DFT results

Q: What does r2SCAN meta-GGA give for Cu substituting for Pt (4-fold site) in Sr2MnPt3Si4 (C222, #21) (1 of 9 replaced)?
A: The a is 6.036 Å, the b-axis lattice constant is 6.037 Å, the c-axis length is 10.12 Å, the mean distance between the dopant and its 4 nearest neighbours is 2.512 Å and the volume change per atom is -0.041 %.

Task: estimate the HISS+SOC result for HfTaSn2S8 (C2/m, #12).
Answer: density of states N(E) averaged over approximately EF ± 0.4 eV 0.158 states/eV per atom

Task: estimate the DFT (PBEsol) result for Ca substituting for Sr (site 1 of 2) in Sr8Sb5Te (I-4, #82) (1 of 16 replaced).
Answer: ΔE_sub 0.1 eV

Q: What does HSE06 hybrid DFT give for a neutral B interstitial in Nb2GaN (P63/mmc) (32-atom cell, from the pure elements) (remark: doubtful: it includes the strain energy of another functional's geometry)?
A: The formation energy is 1.1 eV.

Task: estimate the r2SCAN+SOC result for Ag5Sn (R32, #155).
Answer: formation energy from the elements 0.0 eV/atom

Q: What does BEEF-vdW give for the (100) surface of Y2ScIn2 (P4/mbm) (7.8 Å film)?
A: The work function φ is 3.5 eV.

Q: What does DFT (PBEsol) give for the (10-10) surface of Cu7Zn2 (P-62m) (12.0 Å film)?
A: The work function φ is 4.8 eV.

Q: What does MACE-MPA-0 (machine-learned potential) give for Cr4Fe8AlGa3 (P-43m, #215)?
A: The average volume per atom is 13 Å^3/atom.

Task: estimate the r2SCAN meta-GGA result for Gd substituting for In (site 2 of 2) in bixbyite In2O3 (Ia-3) (1 in 16).
Answer: ΔE_sub -4.3 eV

Q: What does r2SCAN+rVV10 give for the (001) surface of MnP-type NiSi (Pnma) (13.8 Å film)?
A: The work function φ is 4.6 eV.
As measured, NiSi (Pnma) has a work function of 4.82 eV.

Q: What does r2SCAN meta-GGA give for Pd4Cu3In2 (C2/m)?
A: The separation of the closest pair of atoms is 2.492 Å.

Task: estimate the OFR2 result for RhBiS2 (R-3m, #166).
Answer: density of states N(E) averaged over approximately EF ± 0.4 eV 0.243 states/eV per atom

Task: estimate the PET-OMat-S (machine-learned potential) result for HfZrCN (P3m1, #156).
Answer: wavenumber of the lowest-lying optical phonon at the Brillouin zone centre (negative if imaginary) 101.4 cm⁻¹

Task: estimate the BEEF-vdW result for neutral antisite Bi on the Ag sublattice in AgCuIn2Bi2 (F222, #22) (supercell of 36 atoms).
Answer: density of states N(E) averaged over approximately EF ± 0.4 eV 0.385 states/eV per atom

Q: What does DFT-LDA give for the (110) CrMn2Si surface (Fm-3m, #225) (film thickness 3.9 Å) (remark: doubtful)?
A: The density of states N(E) averaged over approximately EF ± 0.2 eV is 0.836 states/eV per atom, the spin polarisation near the Fermi level is -5.95 % and the largest local magnetic moment (spin contribution) is 1.523 Bohr magnetons.

Task: estimate the r2SCAN meta-GGA result for Sc9Al3O2 (P-3m1, #164).
Answer: c33 178.6 GPa, c44 47.55 GPa and isotropic Poisson ratio (VRH) 0.252

Task: estimate the HISS result for the (001) MgScPt surface (Pnma, #62) (film thickness 4.1 Å).
Answer: work function φ 2.8 eV

Task: estimate the HSE06 hybrid DFT result for Zn substituting for Ge (next to 2 Ge and 8 Hf) in Hf4MoGe3 (C2/c, #15) (1 of 12 replaced).
Answer: density of states N(E) averaged over approximately EF ± 0.4 eV 0.434 states/eV per atom

Task: estimate the DFT-LDA result for Ba3Hf3As5P (Cm) (remark: doubtful: it includes the strain energy of another functional's geometry).
Answer: energy of mixing ΔE_mix (reference states: BaHfAs2 and BaHfP2, both in space group R-3m) 1.155 meV/atom

Task: estimate the HSE06 hybrid DFT result for Ta4C2SbAs (P-6m2, #187).
Answer: density of states N(E) averaged over approximately EF ± 0.2 eV 0.368 states/eV per atom

Task: estimate the MACE-MPA-0 (machine-learned potential) result for SrSbAsO6 (P312, #149).
Answer: formation energy from the elements -2.0 eV/atom

Task: estimate the EAM (force field) result for the (100) NiAg2Cu4 surface (I4mm, #107) (film thickness 6.9 Å) (remark: doubtful: the cells may differ in a second way, such as a distortion that only some of them made, so their differences needn't come from the stated change).
Answer: γ_surf 1.5 J/m^2

Q: What does r2SCAN meta-GGA give for GeC (P-6m2, #187)?
A: The a is 3.218 Å and the c-axis length is 10.81 Å.

Task: estimate the r2SCAN meta-GGA result for Ni6Co5Pt (Pm, #6).
Answer: average volume per atom 11 Å^3/atom